| crystal | symmetry | case | method | remark | calculated band gap [eV] | lab value |
|---|---|---|---|---|---|---|
| trigonal GeSb4Te7 | - | +2.25% shear, axes [11-20] and [1-100] | optB88-vdW | - | 0.22 | GeSb4Te7 (amorphous): optical gap 0.5 eV (film, optical transmission) |
| KH2PO3S | Cm | +1% biaxial strain in the (001) plane | HSE06@PBE | - | 5.93 | - |
| monoclinic SeO4 | C2/c | - | B3LYP | not the ground state; doubtful | 1.73 | - |
| CoPtNi4Si6 | Pmm2 | - | optB86b-vdW | - | 0.00 | - |